Relaxed structures from a DFT study of Zr(CH3)Cp2Cl adsorbed on Al-terminated D023-ZrAl3(110)

They can include metastable forms and reference structures, such as a clean host or a free molecule. Learned potentials proposed many of the starting structures, and made any amorphous part.

A slab (Al110C11ClH13Zr31, net moment 0.6 μB), relaxed in rev-vdW-DF2 with the first 80 atoms held:
166
Lattice="16.5987 0 0 -7.5872 14.7631 0 0 0 27.5" pbc="T T F"
Al 8.299 0 6
Al 15.389 0.738 6
Al 5.881 1.476 6
Al 12.971 2.215 6
Al 3.462 2.953 6
Al 10.552 3.691 6
Al 1.044 4.429 6
Al 8.134 5.167 6
Al -1.375 5.905 6
Al 5.715 6.643 6
Al -3.794 7.382 6
Al 3.296 8.12 6
Al 10.386 8.858 6
Al 0.878 9.596 6
Al 7.968 10.334 6
Al -1.541 11.072 6
Al 5.549 11.81 6
Al -3.959 12.549 6
Al 3.131 13.287 6
Al -6.378 14.025 6
Al 3.546 0.37 7.417
Zr 10.692 1.2 7.417
Zr 1.07 1.753 7.417
Al 8.216 2.583 7.417
Al -1.292 3.323 7.417
Zr 5.854 4.153 7.417
Zr 12.831 4.705 7.417
Al 3.379 5.535 7.417
Al 10.47 6.275 7.417
Zr 1.017 7.105 7.417
Zr 7.994 7.658 7.417
Al -1.458 8.488 7.417
Al 5.633 9.228 7.417
Zr -3.82 10.058 7.417
Zr 3.157 10.611 7.417
Al 10.303 11.441 7.417
Al 0.796 12.181 7.417
Zr 7.942 13.011 7.417
Zr -1.68 13.563 7.417
Al 5.466 14.393 7.417
Al 8.299 0 8.834
Al 15.389 0.738 8.834
Al 5.881 1.476 8.834
Al 12.971 2.215 8.834
Al 3.462 2.953 8.834
Al 10.552 3.691 8.834
Al 1.044 4.429 8.834
Al 8.134 5.167 8.834
Al -1.375 5.905 8.834
Al 5.715 6.643 8.834
Al -3.794 7.382 8.834
Al 3.296 8.12 8.834
Al 10.386 8.858 8.834
Al 0.878 9.596 8.834
Al 7.968 10.334 8.834
Al -1.541 11.072 8.834
Al 5.549 11.81 8.834
Al -3.959 12.549 8.834
Al 3.131 13.287 8.834
Al -6.378 14.025 8.834
Zr 3.488 0.276 10.25
Al 10.634 1.106 10.25
Al 1.127 1.846 10.25
Zr 8.273 2.676 10.25
Zr -1.349 3.229 10.25
Al 5.797 4.059 10.25
Al 12.889 4.799 10.25
Zr 3.436 5.629 10.25
Zr 10.413 6.182 10.25
Al 0.96 7.012 10.25
Al 8.051 7.752 10.25
Zr -1.401 8.582 10.25
Zr 5.576 9.134 10.25
Al -3.877 9.964 10.25
Al 3.214 10.704 10.25
Zr 10.36 11.534 10.25
Zr 0.738 12.087 10.25
Al 7.885 12.917 10.25
Al -1.623 13.657 10.25
Zr 5.523 14.487 10.25
Al 8.294 0.002 11.552
Al 5.878 1.479 11.582
Al 3.46 2.951 11.581
Al 1.044 4.431 11.581
Al -1.378 5.907 11.583
Al -3.795 7.381 11.583
Al 10.388 8.856 11.582
Al 7.968 10.33 11.579
Al 5.546 11.807 11.559
Al 3.135 13.29 11.65
Al 15.384 0.738 11.695
Al 12.983 2.205 11.708
Al 10.536 3.705 11.715
Al 8.146 5.158 11.719
Al 5.698 6.654 11.721
Al 3.311 8.112 11.72
Al 0.866 9.611 11.726
Al -1.521 11.061 11.724
Al -3.975 12.557 11.72
Al -6.357 14.012 11.72
Zr 10.671 1.206 13.022
Zr 1.077 1.766 13.046
Zr 7.937 12.987 13.044
Zr -1.68 13.573 13.049
Zr 5.839 4.146 13.05
Zr 12.832 4.706 13.061
Zr 1.009 7.098 13.053
Zr 8.002 7.666 13.051
Zr -3.822 10.046 13.052
Zr 3.173 10.622 13.056
Al 3.496 0.293 13.403
Al 8.253 2.677 13.387
Al 3.421 5.616 13.411
Al 10.422 6.197 13.4
Al -1.408 8.568 13.415
Al 5.589 9.14 13.398
Al 10.354 11.513 13.404
Al 0.782 12.137 13.431
Al 5.487 14.467 13.376
Al -1.375 3.206 13.476
Al 8.278 0.027 14.168
Al 5.872 1.482 14.229
Al 3.457 2.954 14.23
Al 1.033 4.427 14.225
Al -1.377 5.894 14.23
Al 12.807 7.374 14.231
Al 10.391 8.853 14.231
Al 7.979 10.326 14.23
Al 5.563 11.785 14.184
Al 15.411 0.699 14.49
Al 10.528 3.694 14.532
Al 3.151 13.305 14.461
Al 12.91 2.176 14.634
Al 8.139 5.163 14.556
Al 5.704 6.649 14.557
Al 3.309 8.121 14.556
Al 0.874 9.62 14.559
Al -1.523 11.072 14.557
Al -3.97 12.553 14.557
Al -6.361 14.012 14.555
H 10.736 0.09 16.341
C 3.406 13.794 16.49
H 4.469 13.56 16.623
H 9.046 1.526 16.897
Cl 13.138 1.827 17.083
H 2.702 13.204 17.09
C 9.425 1.563 17.919
H 10.665 3.417 17.891
H 6.748 13.671 17.981
C 10.263 2.572 18.446
Zr 11.596 0.401 18.552
H 4.704 12.02 18.609
C 6.077 13.776 18.832
H 0.921 14.51 18.877
C 9.154 0.619 18.957
C 5 12.91 19.16
C 13.711 0.05 19.811
H 14.431 0.864 19.843
C 10.531 2.266 19.806
C 9.824 1.069 20.128
C 4.363 13.419 20.319
H 11.138 2.858 20.488
C 5.064 14.591 20.726
H 3.5 12.981 20.816
H 9.791 0.591 21.104
H 12.419 0.442 21.592

A slab (Al110C11ClH13Zr31), relaxed in rev-vdW-DF2 with the first 80 atoms held:
166
Lattice="16.5987 0 0 -7.5872 14.7631 0 0 0 27.5" pbc="T T F"
Al 8.299 0 6
Al 15.389 0.738 6
Al 5.881 1.476 6
Al 12.971 2.215 6
Al 3.462 2.953 6
Al 10.552 3.691 6
Al 1.044 4.429 6
Al 8.134 5.167 6
Al -1.375 5.905 6
Al 5.715 6.643 6
Al -3.794 7.382 6
Al 3.296 8.12 6
Al 10.386 8.858 6
Al 0.878 9.596 6
Al 7.968 10.334 6
Al -1.541 11.072 6
Al 5.549 11.81 6
Al -3.959 12.549 6
Al 3.131 13.287 6
Al -6.378 14.025 6
Al 3.546 0.37 7.417
Zr 10.692 1.2 7.417
Zr 1.07 1.753 7.417
Al 8.216 2.583 7.417
Al -1.292 3.323 7.417
Zr 5.854 4.153 7.417
Zr 12.831 4.705 7.417
Al 3.379 5.535 7.417
Al 10.47 6.275 7.417
Zr 1.017 7.105 7.417
Zr 7.994 7.658 7.417
Al -1.458 8.488 7.417
Al 5.633 9.228 7.417
Zr -3.82 10.058 7.417
Zr 3.157 10.611 7.417
Al 10.303 11.441 7.417
Al 0.796 12.181 7.417
Zr 7.942 13.011 7.417
Zr -1.68 13.563 7.417
Al 5.466 14.393 7.417
Al 8.299 0 8.834
Al 15.389 0.738 8.834
Al 5.881 1.476 8.834
Al 12.971 2.215 8.834
Al 3.462 2.953 8.834
Al 10.552 3.691 8.834
Al 1.044 4.429 8.834
Al 8.134 5.167 8.834
Al -1.375 5.905 8.834
Al 5.715 6.643 8.834
Al -3.794 7.382 8.834
Al 3.296 8.12 8.834
Al 10.386 8.858 8.834
Al 0.878 9.596 8.834
Al 7.968 10.334 8.834
Al -1.541 11.072 8.834
Al 5.549 11.81 8.834
Al -3.959 12.549 8.834
Al 3.131 13.287 8.834
Al -6.378 14.025 8.834
Zr 3.488 0.276 10.25
Al 10.634 1.106 10.25
Al 1.127 1.846 10.25
Zr 8.273 2.676 10.25
Zr -1.349 3.229 10.25
Al 5.797 4.059 10.25
Al 12.889 4.799 10.25
Zr 3.436 5.629 10.25
Zr 10.413 6.182 10.25
Al 0.96 7.012 10.25
Al 8.051 7.752 10.25
Zr -1.401 8.582 10.25
Zr 5.576 9.134 10.25
Al -3.877 9.964 10.25
Al 3.214 10.704 10.25
Zr 10.36 11.534 10.25
Zr 0.738 12.087 10.25
Al 7.885 12.917 10.25
Al -1.623 13.657 10.25
Zr 5.523 14.487 10.25
Al 8.3 0.001 11.587
Al 5.877 1.474 11.58
Al 3.461 2.953 11.582
Al 1.043 4.429 11.583
Al -1.375 5.904 11.584
Al -3.794 7.38 11.586
Al 10.387 8.862 11.579
Al 7.967 10.336 11.582
Al 5.549 11.811 11.583
Al 3.132 13.287 11.584
Al 15.374 0.748 11.72
Al 12.987 2.205 11.715
Al 10.538 3.7 11.71
Al 8.139 5.164 11.704
Al 5.694 6.657 11.719
Al 3.311 8.111 11.722
Al 0.862 9.606 11.722
Al -1.524 11.062 11.721
Al -3.974 12.558 11.721
Al -6.36 14.014 11.721
Zr 5.84 4.14 13.042
Zr 7.999 7.678 13.042
Zr 10.692 1.201 13.056
Zr 1.08 1.762 13.051
Zr 12.83 4.705 13.059
Zr 1.01 7.094 13.053
Zr -3.825 10.047 13.052
Zr 3.163 10.623 13.053
Zr 7.938 12.997 13.05
Zr -1.672 13.573 13.052
Al 3.499 0.291 13.407
Al 8.277 2.679 13.431
Al -1.335 3.243 13.399
Al 3.422 5.612 13.398
Al 10.413 6.179 13.424
Al -1.411 8.565 13.409
Al 5.585 9.155 13.397
Al 10.352 11.519 13.407
Al 0.749 12.104 13.41
Al 5.517 14.469 13.399
Al 8.302 0.006 14.236
Al 5.882 1.475 14.225
Al 3.462 2.953 14.234
Al 1.04 4.427 14.233
Al -1.383 5.901 14.233
Al 12.802 7.378 14.233
Al 10.388 8.858 14.223
Al 7.968 10.335 14.233
Al 5.549 11.814 14.233
Al 3.131 13.297 14.232
Al 15.386 0.74 14.549
Al 13.001 2.196 14.531
Al 8.112 5.183 14.499
Al 5.697 6.656 14.544
Al 10.553 3.687 14.649
Al 3.307 8.114 14.559
Al 0.868 9.602 14.558
Al -1.528 11.065 14.556
Al -3.969 12.555 14.556
Al -6.367 14.018 14.556
H 10.327 6.642 16.479
H 7.558 2.793 16.605
Cl 10.717 3.481 17.133
H 7.793 7.176 17.19
H 6.236 5.019 17.316
C 9.963 6.752 17.5
C 7.385 3.13 17.627
C 8.62 7.005 17.877
C 6.711 4.319 18.001
Zr 9.101 4.678 18.665
H 11.797 6.377 18.721
C 10.736 6.614 18.68
H 8.416 1.569 18.848
C 7.835 2.488 18.808
C 8.568 7.037 19.3
C 6.733 4.404 19.422
C 9.877 6.802 19.794
C 7.421 3.267 19.919
H 7.685 7.242 19.901
H 6.272 5.184 20.023
H 10.207 2.875 20.529
C 10.2 3.978 20.529
H 11.241 4.334 20.465
H 10.169 6.767 20.839
H 7.603 3.036 20.964
H 9.795 4.308 21.499

A slab (Al110C11ClH13Zr31, net moment 0.5 μB), relaxed in rev-vdW-DF2 with the first 80 atoms held:
166
Lattice="16.5987 0 0 -7.5872 14.7631 0 0 0 27.5" pbc="T T F"
Al 8.299 0 6
Al 15.389 0.738 6
Al 5.881 1.476 6
Al 12.971 2.215 6
Al 3.462 2.953 6
Al 10.552 3.691 6
Al 1.044 4.429 6
Al 8.134 5.167 6
Al -1.375 5.905 6
Al 5.715 6.643 6
Al -3.794 7.382 6
Al 3.296 8.12 6
Al 10.386 8.858 6
Al 0.878 9.596 6
Al 7.968 10.334 6
Al -1.541 11.072 6
Al 5.549 11.81 6
Al -3.959 12.549 6
Al 3.131 13.287 6
Al -6.378 14.025 6
Al 3.546 0.37 7.417
Zr 10.692 1.2 7.417
Zr 1.07 1.753 7.417
Al 8.216 2.583 7.417
Al -1.292 3.323 7.417
Zr 5.854 4.153 7.417
Zr 12.831 4.705 7.417
Al 3.379 5.535 7.417
Al 10.47 6.275 7.417
Zr 1.017 7.105 7.417
Zr 7.994 7.658 7.417
Al -1.458 8.488 7.417
Al 5.633 9.228 7.417
Zr -3.82 10.058 7.417
Zr 3.157 10.611 7.417
Al 10.303 11.441 7.417
Al 0.796 12.181 7.417
Zr 7.942 13.011 7.417
Zr -1.68 13.563 7.417
Al 5.466 14.393 7.417
Al 8.299 0 8.834
Al 15.389 0.738 8.834
Al 5.881 1.476 8.834
Al 12.971 2.215 8.834
Al 3.462 2.953 8.834
Al 10.552 3.691 8.834
Al 1.044 4.429 8.834
Al 8.134 5.167 8.834
Al -1.375 5.905 8.834
Al 5.715 6.643 8.834
Al -3.794 7.382 8.834
Al 3.296 8.12 8.834
Al 10.386 8.858 8.834
Al 0.878 9.596 8.834
Al 7.968 10.334 8.834
Al -1.541 11.072 8.834
Al 5.549 11.81 8.834
Al -3.959 12.549 8.834
Al 3.131 13.287 8.834
Al -6.378 14.025 8.834
Zr 3.488 0.276 10.25
Al 10.634 1.106 10.25
Al 1.127 1.846 10.25
Zr 8.273 2.676 10.25
Zr -1.349 3.229 10.25
Al 5.797 4.059 10.25
Al 12.889 4.799 10.25
Zr 3.436 5.629 10.25
Zr 10.413 6.182 10.25
Al 0.96 7.012 10.25
Al 8.051 7.752 10.25
Zr -1.401 8.582 10.25
Zr 5.576 9.134 10.25
Al -3.877 9.964 10.25
Al 3.214 10.704 10.25
Zr 10.36 11.534 10.25
Zr 0.738 12.087 10.25
Al 7.885 12.917 10.25
Al -1.623 13.657 10.25
Zr 5.523 14.487 10.25
Al 8.299 0.001 11.58
Al 5.881 1.475 11.583
Al 3.464 2.951 11.567
Al 1.044 4.428 11.612
Al -1.372 5.909 11.569
Al -3.795 7.384 11.58
Al 10.385 8.86 11.583
Al 7.97 10.334 11.585
Al 5.554 11.809 11.585
Al 3.129 13.282 11.579
Al 15.374 0.754 11.723
Al 12.966 2.217 11.687
Al 10.526 3.706 11.719
Al 8.146 5.159 11.721
Al 5.696 6.654 11.724
Al 3.311 8.106 11.724
Al 0.863 9.602 11.722
Al -1.522 11.06 11.721
Al -3.972 12.555 11.719
Al -6.364 14.012 11.714
Zr 10.672 1.184 13.039
Zr 1.091 1.753 13.025
Zr 12.832 4.731 13.039
Zr -1.665 13.567 13.049
Zr 5.847 4.14 13.053
Zr 1.006 7.087 13.053
Zr 7.997 7.67 13.053
Zr -3.824 10.043 13.05
Zr 3.167 10.618 13.053
Zr 7.948 13.022 13.078
Al 3.506 0.275 13.392
Al 8.258 2.658 13.4
Al -1.329 3.236 13.351
Al 3.402 5.587 13.424
Al 10.417 6.202 13.404
Al -1.412 8.566 13.402
Al 5.583 9.148 13.417
Al 10.354 11.51 13.382
Al 0.753 12.098 13.409
Al 5.548 14.521 13.499
Al 5.882 1.469 14.231
Al 3.461 2.926 14.2
Al -1.376 5.913 14.2
Al 12.8 7.384 14.232
Al 10.384 8.862 14.233
Al 7.967 10.346 14.232
Al 5.551 11.824 14.231
Al 3.141 13.289 14.222
Al 0.711 14.76 14.231
Al 1.025 4.4 14.363
Al 12.912 2.26 14.464
Al -3.959 12.545 14.549
Al -6.344 13.993 14.525
Al 10.526 3.703 14.553
Al 8.141 5.161 14.556
Al 5.698 6.645 14.558
Al 3.302 8.098 14.557
Al 0.867 9.592 14.557
Al -1.527 11.062 14.556
Al 15.439 0.785 14.718
H 15.281 2.525 16.466
H 0.164 1.428 16.749
C 15.671 1.515 16.667
H 13.903 4.334 16.814
Cl 1.176 4.363 16.887
H 15.093 0.917 17.384
C 14.232 4.336 17.854
H -1.066 6.15 17.944
H 2.656 1.92 18.152
C -1.528 5.308 18.454
Zr -0.275 3.101 18.555
H 0.796 0.041 18.651
H 13.197 2.539 18.718
C 13.865 3.387 18.856
C 1.928 1.941 18.96
C 0.944 0.957 19.218
C -1.355 4.962 19.817
C 1.782 2.98 19.927
H 2.4 3.87 20.006
C 14.484 3.782 20.07
C 0.167 1.383 20.325
H -0.764 5.514 20.545
H 15.933 0.841 20.769
C 0.699 2.626 20.775
H 14.388 3.278 21.027
H 0.346 3.199 21.628

A slab (Al110C11ClH13Zr31), relaxed in rev-vdW-DF2 with the first 80 atoms held:
166
Lattice="16.5987 0 0 -7.5872 14.7631 0 0 0 27.5" pbc="T T F"
Al 8.299 0 6
Al 15.389 0.738 6
Al 5.881 1.476 6
Al 12.971 2.215 6
Al 3.462 2.953 6
Al 10.552 3.691 6
Al 1.044 4.429 6
Al 8.134 5.167 6
Al -1.375 5.905 6
Al 5.715 6.643 6
Al -3.794 7.382 6
Al 3.296 8.12 6
Al 10.386 8.858 6
Al 0.878 9.596 6
Al 7.968 10.334 6
Al -1.541 11.072 6
Al 5.549 11.81 6
Al -3.959 12.549 6
Al 3.131 13.287 6
Al -6.378 14.025 6
Al 3.546 0.37 7.417
Zr 10.692 1.2 7.417
Zr 1.07 1.753 7.417
Al 8.216 2.583 7.417
Al -1.292 3.323 7.417
Zr 5.854 4.153 7.417
Zr 12.831 4.705 7.417
Al 3.379 5.535 7.417
Al 10.47 6.275 7.417
Zr 1.017 7.105 7.417
Zr 7.994 7.658 7.417
Al -1.458 8.488 7.417
Al 5.633 9.228 7.417
Zr -3.82 10.058 7.417
Zr 3.157 10.611 7.417
Al 10.303 11.441 7.417
Al 0.796 12.181 7.417
Zr 7.942 13.011 7.417
Zr -1.68 13.563 7.417
Al 5.466 14.393 7.417
Al 8.299 0 8.834
Al 15.389 0.738 8.834
Al 5.881 1.476 8.834
Al 12.971 2.215 8.834
Al 3.462 2.953 8.834
Al 10.552 3.691 8.834
Al 1.044 4.429 8.834
Al 8.134 5.167 8.834
Al -1.375 5.905 8.834
Al 5.715 6.643 8.834
Al -3.794 7.382 8.834
Al 3.296 8.12 8.834
Al 10.386 8.858 8.834
Al 0.878 9.596 8.834
Al 7.968 10.334 8.834
Al -1.541 11.072 8.834
Al 5.549 11.81 8.834
Al -3.959 12.549 8.834
Al 3.131 13.287 8.834
Al -6.378 14.025 8.834
Zr 3.488 0.276 10.25
Al 10.634 1.106 10.25
Al 1.127 1.846 10.25
Zr 8.273 2.676 10.25
Zr -1.349 3.229 10.25
Al 5.797 4.059 10.25
Al 12.889 4.799 10.25
Zr 3.436 5.629 10.25
Zr 10.413 6.182 10.25
Al 0.96 7.012 10.25
Al 8.051 7.752 10.25
Zr -1.401 8.582 10.25
Zr 5.576 9.134 10.25
Al -3.877 9.964 10.25
Al 3.214 10.704 10.25
Zr 10.36 11.534 10.25
Zr 0.738 12.087 10.25
Al 7.885 12.917 10.25
Al -1.623 13.657 10.25
Zr 5.523 14.487 10.25
Al 5.879 1.477 11.582
Al 3.46 2.954 11.58
Al 1.044 4.429 11.584
Al -1.374 5.905 11.581
Al -3.791 7.385 11.582
Al 10.386 8.859 11.584
Al 7.966 10.336 11.579
Al 5.549 11.81 11.584
Al 3.132 13.286 11.581
Al 0.71 14.759 11.582
Al 15.374 0.748 11.72
Al 12.991 2.202 11.72
Al 10.546 3.695 11.703
Al 8.148 5.158 11.711
Al 5.699 6.652 11.711
Al 3.311 8.111 11.72
Al 0.86 9.607 11.722
Al -1.526 11.063 11.721
Al -3.976 12.558 11.721
Al -6.361 14.015 11.721
Zr 10.684 1.185 13.048
Zr 12.843 4.719 13.047
Zr 7.996 7.666 13.045
Zr 1.076 1.763 13.052
Zr 5.85 4.148 13.052
Zr 1.007 7.095 13.052
Zr -3.827 10.049 13.053
Zr 3.161 10.625 13.05
Zr 7.935 13.001 13.052
Zr -1.676 13.574 13.052
Al 3.496 0.291 13.409
Al -1.337 3.245 13.404
Al 3.42 5.61 13.384
Al -1.413 8.566 13.409
Al 5.585 9.156 13.387
Al 10.35 11.52 13.407
Al 0.747 12.106 13.408
Al 5.513 14.47 13.405
Al 8.275 2.696 13.464
Al 10.399 6.176 13.451
Al 8.296 0.007 14.228
Al 5.885 1.478 14.226
Al 3.463 2.953 14.225
Al 1.044 4.429 14.236
Al -1.377 5.906 14.232
Al 12.797 7.382 14.229
Al 10.383 8.852 14.231
Al 7.969 10.335 14.222
Al 5.55 11.809 14.235
Al 3.13 13.288 14.232
Al 10.585 3.674 14.509
Al 5.688 6.657 14.505
Al 3.302 8.118 14.54
Al 15.38 0.744 14.555
Al 12.989 2.204 14.552
Al 8.106 5.195 14.648
Al 0.867 9.604 14.558
Al -1.53 11.066 14.556
Al -3.973 12.557 14.556
Al -6.369 14.019 14.558
H 7.369 8.272 16.564
H 5.509 3.857 16.675
H 3.872 5.954 17.04
Cl 8.343 5.155 17.14
H 4.845 8.425 17.474
C 5.179 4.24 17.64
C 7.069 8.287 17.613
C 4.334 5.365 17.832
C 5.737 8.347 18.093
Zr 6.569 6.067 18.707
H 9.021 8.102 18.686
C 7.938 8.195 18.73
C 5.555 3.749 18.913
H 6.227 2.914 19.099
C 4.177 5.555 19.235
C 5.785 8.301 19.515
H 3.562 6.315 19.708
C 4.932 4.556 19.901
C 7.146 8.219 19.907
H 4.932 8.354 20.187
H 7.816 4.34 20.555
C 7.693 5.435 20.581
H 8.692 5.901 20.557
H 7.514 8.175 20.927
H 5.022 4.432 20.977
H 7.23 5.693 21.547
